Compound & System & Theory & Remark & Result \\
\hline
a-SiO_x with x = 1.75 (simulation cell: Si$_{40}$O$_{70}$) & reaction Si-O + H2 → Si-H + H-O of one molecule with one Si-O bond, at one 1.61 Å bond picked as typical, with the attacked Si bonded to 4 O, and the leaving O to 2 Si at an angle of 123° to the bond, with the molecule beside it, before it reacts & r2SCAN+rVV10 & the glass is a bond-switching model & Si–O distance for the scissile bond (attacked to departing atom) 1.61 Å; internuclear distance r between the target silicon and the molecule's hydrogen atom that attacks it 3.88 Å; distance d(H–H) between the molecule's attacking atom and the atom being transferred 0.74 Å; O(leaving)–H(transferred) distance 3.09 Å \\
amorphous Si$_{40}$O$_{40}$N$_{18}$C$_{10}$H$_{14}$ cell representing SiOCN with 11 at.% H & reaction Si-O + H2S → Si-SH + H-O of one molecule with one Si-O bond, at one 1.61 Å bond picked as typical, with the attacked Si bonded to 2 O, 1 N and 1 C, and the leaving O to 2 Si at an angle of 152° to the bond, with the molecule beside it, before it reacts & r2SCAN+rVV10 & the glass is a bond-switching model & Si–O distance for the scissile bond (attacked to departing atom) 1.62 Å; d(Si–S) between the attacked atom and the S from the molecule 3.49 Å; S(molecule)–H(transferred) distance 1.33 Å; O(leaving)–H(transferred) distance 3.10 Å \\
fluorosilicate glass (SiOF) with 7% F (modelled as Si36F8O68) & reaction Si-O + H2S → Si-SH + H-O of one molecule with one Si-O bond, at one 1.63 Å bond picked for a low product, with the attacked Si bonded to 4 O, and the leaving O to 2 Si at an angle of 128° to the bond, at the transition state & r2SCAN+rVV10 & the glass is a bond-switching model & Si–O distance for the scissile bond (attacked to departing atom) 1.81 Å; d(Si–S) between the attacked atom and the S from the molecule 2.26 Å; S(molecule)–H(transferred) distance 2.46 Å; O(leaving)–H(transferred) distance 0.99 Å \\
HfSiO$_{4}$ in the amorphous state & reaction Si-O + H2S → Si-SH + H-O of one molecule with one Si-O bond, at one 1.61 Å bond picked for a low transition state and for a low product, with the attacked Si bonded to 4 O, and the leaving O to 1 Si and 1 Hf at an angle of 137° to the bond, with the molecule beside it, before it reacts & r2SCAN+rVV10 & a learned potential made the glass; other bonds change too & Si–O distance for the scissile bond (attacked to departing atom) 1.62 Å; d(Si–S) between the attacked atom and the S from the molecule 3.53 Å; S(molecule)–H(transferred) distance 1.35 Å; O(leaving)–H(transferred) distance 2.77 Å \\